Simulation summary

1. wurtzite gallium(III) nitride, defect pair of a vacancy on the Ga sublattice and a H interstitial, charge -1, spin 1/2, about C1 symmetry, nucleus: Ga with 4 N at 1.93 to 1.96 Å, 1.93 Å from the atom with the most spin: HSE06 (remark: the isotropic part lacks core polarization) A_iso(⁶⁹Ga) -99.9 MHz, anisotropic part (A∥ − a_iso)/2 of the ⁶⁹Ga hyperfine interaction 0.93 MHz